compound  symmetry  theory  result  lab value
LaInSb$_{2}$  I4$_{1}$/amd, tetragonal  r2SCAN  formation energy -0.82 eV per atom  -
zinc-blende SrO  F$\bar{4}$3m, cubic  a calculation of effective masses (r2SCAN on HSE06's structure, without spin-orbit coupling)  mean hole mass 2.82 mₑ; density-of-states mass of the electrons 0.41 mₑ; electron mass in the lightest direction 0.41 mₑ; electron mass in the heaviest direction 0.41 mₑ; electrons' distance to the next band at their edge 5.00 eV; density-of-states mass of the holes 17.34 mₑ  SrO (Fm-3m): electron mass = 0.77 m_e (polaron, Hall mobility)
ScMgRhPt  P4/nmm, tetragonal  r2SCAN  formation energy -1.01 eV per atom  -
iron pyrite (FeS$_{2}$)  -  LDA  depth of absorption at 30.4 nm by TDDFT 50.7 nm; depth of absorption at 58.4 nm by TDDFT 6.8 nm; reflectance at 30.4 nm by TDDFT 0.65 %; reflectance at 58.4 nm by TDDFT 34.1 %; depth of absorption at 30.4 nm over that at 58.4 nm 7.5  -
HfTiN  Cmmm, orthorhombic  PBE  calculated band gap 0.00 eV  -
CsHBr$_{2}$  Immm, orthorhombic  PBE0  magnetic moment 0.00 μB per atom  -
CeS2  Fm-3m  r2SCAN  magnetic moment 0.00 μB per atom  -
GeAs$_{2}$Te$_{4}$  R$\bar{3}$m, rhombohedral  r2SCAN+rVV10  formation energy 0.00 eV per atom  -
Cs2AgAuCl6  I4/mmm  r2SCAN  electron effective mass 0.75 electron masses  -
monoclinic InGaO$_{3}$  C2/m, monoclinic  HSE06  calculated least direct gap 3.50 eV; density 6.26 g/cm³; energy above competing phases -9 meV/atom  band gap = 3.3 eV (β-Ga2O3 type, approximate)
KSnSiH  P3m1, trigonal  r2SCAN  formation energy -0.18 eV per atom  -
InI$_{2}$Cl  I4/mmm, tetragonal  r2SCAN+rVV10  magnetic moment 0.00 μB per atom  -
CCl$_{4}$  I$\bar{4}$3m, cubic  rev-vdW-DF2  volume 27.2 Å³ per atom  -
Ra$_{2}$SrI$_{6}$  P$\bar{6}$2m, hexagonal  r2SCAN+rVV10  density 5.80 g/cm³; energy above competing phases -3 meV/atom; cohesive energy 3.58 eV/atom  -
TlInS2  Fd-3m  r2SCAN+rVV10  density 6.76 g/cm³; energy above competing phases 71 meV/atom; cohesive energy 3.43 eV/atom  -
V$_{2}$IrB$_{2}$  Cmmm, orthorhombic  r2SCAN  density 10.46 g/cm³; cohesive energy 6.52 eV/atom; states at Fermi level 0.58 per eV per atom  -